Simulation summary

According to HSE06, ordered Sn$_{0.375}$Si$_{0.125}$Ge$_{0.5}$ in No. 8 (uniaxial [001] strain of -3%) has a volume per atom of 26.5 Å3/atom. According to mBEEF, the In-Ti-Zn-Ga compound InTiZnGa in No. 47 has a volume per atom of 16.7 Å3/atom.